Computed values

crystal	case	functional	remark	infrared intensity (per cell, field normal to the surface) [km/mol]
low-cristobalite SiO₂(101) (single-silanol coverage: 4.9 nm⁻²)	band of the rock of CH3 bonded to Si (mixed with the antisymmetric Si-C stretch of CH3 bonded to Si; the 3rd highest in wavenumber of 3 such; one mode per cell) at the reacting site after the step O-H* + SiMe3(OMe) → O-SiMe2(OMe)* + CH4, 1.6 nm² cell	GGA-PBEsol	not checked against measurements; the product may have lower forms; less sure, as it couples to atoms that were held	3.1